DFT results

compound & space group & theory & result \\
\hline
tetragonal AuZn$_{15}$Sn$_{16}$Sb$_{32}$ & P$\bar{4}$ & PBEsol & total magnetic moment per atom 0.00 μ_B/atom \\
beta-LiGaO$_2$ & - & r2SCAN, without spin-orbit coupling, over all directions & electron effective mass 0.42 m_0 \\